According to LAK, an O vacancy in an Mo(110)–a-Al<sub>2</sub>O<sub>3</sub>–Mo(110) sandwich containing 6.2 surplus O atoms per nm² (amorphous Al<sub>2</sub>O<sub>3</sub> region, 8.2 Å away from the last atomic plane of the electrode at interface 1, bonded to 3×Al, 8.9×10¹³ cm⁻²) (remark: one site in one model; only metastable here; not checked against measurements) has an E^f at E<sub>F</sub> of the metal electrode, vs. O<sub>2</sub> molecules of 6.82 eV, an energy cost of moving oxygen from this site to an interstitial site deep in the electrode (negative when favourable) of 5.80 eV and a ΔE(O: this site → nearer interface), negative if favorable of 2.17 eV. At the hybrid DFT (HSE06) level, a V_O defect in the TiN(001)–a-HfO<sub>2</sub>–TiN(001) sandwich (amorphous HfO<sub>2</sub> region, 9.2 Å away from the last atomic plane of the electrode at interface 1, bonded to 3×Hf, 8.6×10¹³ cm⁻²) (remark: one site in one model; includes a wider rearrangement of the stack; a lone defect's would differ; not checked against measurements) shows an E^f at E<sub>F</sub> of the metal electrode, vs. O<sub>2</sub> molecules of 5.91 eV, an energy cost of moving oxygen from this site to an interstitial site deep in the electrode (negative when favourable) of 7.57 eV, a ΔE<sub>scav</sub> for O from this site into a N vacancy already present in the electrode (< 0 favourable) of 1.88 eV and a ΔE(O: this site → nearer interface), negative if favorable of 1.91 eV. According to DFT (r2SCAN), V_O in a Ti<sub>3</sub>AlC(001)/m-HfO<sub>2</sub>(001)/Ti<sub>3</sub>AlC(001) stack (in monoclinic HfO<sub>2</sub>, 7.5 Å from the outermost electrode layer at interface 2, site with 3 Hf nearest neighbours, areal density 7.5×10¹³ cm⁻²) (remark: one site in one model; not checked against measurements) has an E^f at E<sub>F</sub> of the metal electrode, vs. O<sub>2</sub> molecules of 6.83 eV, an energy cost of moving oxygen from this site to an interstitial site deep in the electrode (negative when favourable) of 2.66 eV, a ΔE<sub>scav</sub> for O from this site into a C vacancy already present in the electrode (< 0 favourable) of 1.20 eV and a ΔE(O: this site → nearer interface), negative if favorable of 1.43 eV. According to hybrid DFT (HSE06), a vacancy on an O site in a stack of m-HfO<sub>2</sub>(010) with Mo(110) electrodes on both sides (in monoclinic HfO<sub>2</sub>, 7.1 Å from the outermost electrode layer at interface 2, site with 3 Hf nearest neighbours, areal density 9.4×10¹³ cm⁻²) (remark: one site in one model; not checked against measurements) has an E^f at E<sub>F</sub> of the metal electrode, vs. O<sub>2</sub> molecules of 6.53 eV, an energy cost of moving oxygen from this site to an interstitial site deep in the electrode (negative when favourable) of 6.05 eV and a ΔE(O: this site → nearer interface), negative if favorable of 1.81 eV. According to DFT (r2SCAN), an O vacancy in a stack of monoclinic HfO2(010) between W(110) electrodes (8.8 Å from the electrode's outer plane at interface 2, in the monoclinic HfO2, at a site bonded to 3 Hf, 9.4×10¹³ per cm²) (remark: one site in one model; not checked against measurements) has an E^f at E<sub>F</sub> of the metal electrode, vs. O<sub>2</sub> molecules of 6.80 eV, an energy cost of moving oxygen from this site to an interstitial site deep in the electrode (negative when favourable) of 7.09 eV and a ΔE(O: this site → nearer interface), negative if favorable of 2.37 eV. According to hybrid DFT (HSE06), interstitial H in a stack of orthorhombic Hf0.5Zr0.5O2 between TiN(111) electrodes (1.8 Å from the outermost electrode layer at interface 2, areal density 6.3×10¹³ cm⁻²) (remark: one site in one model; run without spin; not checked against measurements) has an E^f at E<sub>F</sub> of the metal electrode, vs. H<sub>2</sub> molecules of -0.78 eV. At the DFT-PBEsol level, an N vacancy in a stack of amorphous HfO2 and amorphous SiO2 between TiN(001) electrodes with 1.7 more O per nm² (in the electrode's outer plane at interface 1 (with the amorphous HfO2), at a site bonded to 5 Ti, 8.6×10¹³ per cm²) (remark: one site in one model; not checked against measurements) shows an E^f at E<sub>F</sub> of the metal electrode, vs. N<sub>2</sub> molecules of 2.67 eV. According to DFT (r2SCAN), O vacancy in amorphous Al<sub>2</sub>O<sub>3</sub> stack with TiN(001) electrodes and 5.2 extra O per nm² (amorphous Al<sub>2</sub>O<sub>3</sub> region, 9.3 Å away from the last atomic plane of the electrode at interface 2, bonded to 4×Al, 8.6×10¹³ cm⁻²) (remark: one site in one model; includes a wider rearrangement of the stack; a lone defect's would differ; not checked against measurements) has an E^f at E<sub>F</sub> of the metal electrode, vs. O<sub>2</sub> molecules of 3.94 eV, an energy cost of moving oxygen from this site to an interstitial site deep in the electrode (negative when favourable) of 5.44 eV and a ΔE<sub>scav</sub> for O from this site into a N vacancy already present in the electrode (< 0 favourable) of -0.92 eV. At the DFT (r2SCAN) level, an O vacancy in a stack of monoclinic ZrO2(010) between TiN(001) electrodes (9.8 Å from the electrode's outer plane at interface 1, in the monoclinic ZrO2, at a site bonded to 3 Zr, 9.2×10¹³ per cm²) (remark: one site in one model; not checked against measurements) shows an E^f at E<sub>F</sub> of the metal electrode, vs. O<sub>2</sub> molecules of 6.52 eV, a scavenging energy to move this site's O into the electrode (negative if favourable) (on an inner site of the electrode's N in its middle plane, which is pushed towards the interface or into it) of 8.01 eV, a ΔE<sub>scav</sub> for O from this site into a N vacancy already present in the electrode (< 0 favourable) of 1.94 eV and a ΔE(O: this site → nearer interface), negative if favorable of 0.99 eV. At the LAK level, N replacing O in the TaN(001) / a-HfO<sub>2</sub> / TaN(001) stack with 4.8 O atoms per nm² in excess (2.1 Å from the outermost atomic plane of the electrode at interface 1, coordinated by 2 Hf and 1 Ta, 8.0×10¹³ cm⁻²) (remark: one site in one model; includes a wider rearrangement of the stack; not checked against measurements) shows a defect formation energy for electrons exchanged with the electrode Fermi level, with respect to N<sub>2</sub> and O<sub>2</sub> molecules of 3.09 eV. At the DFT (r2SCAN) level, La on Zr's site in a stack of orthorhombic Hf0.5Zr0.5O2 between W(001) electrodes with 6.0 more O per nm² (at interface 1, 2.7 Å from the electrode's outer plane, bonded to 7 O, 7.5×10¹³ per cm²) (remark: one site in one model; includes a wider rearrangement of the stack; not checked against measurements) shows an E^f(E<sub>F</sub> = E<sub>F</sub>,electrode) with μ_La from dhcp La and μ_Zr from hcp Zr of -0.85 eV.